First-principles data

Q: What does r2SCAN+rVV10 give for the reaction Si3H8(g) → Si2H5* + SiH3* (dissociative adsorption) at the two atoms of one dimer (bare Si and bare Si) on otherwise Cl-covered Si(001)-2×1 (2.36 nm² cell)?
A: The change in outward dipole moment per cell from the initial surface to the transition state is 0.43 e Å and the change in the cell's outward dipole (with the products adsorbed, from the surface before the step) is 0.20 e Å.

Q: What does r2SCAN+rVV10 give for the etch step (*O)3Si(NH2) + HCl(g) → (*O)3SiCl + NH3(g) (HCl replacing NH2) on α-cristobalite SiO2(101) surface with 4.9 single silanols/nm² (A_cell = 1.63 nm²)?
A: The dipole moment change Δμz per cell (z pointing out of the surface, after minus before the step, any volatile product removed) is -0.20 e Å.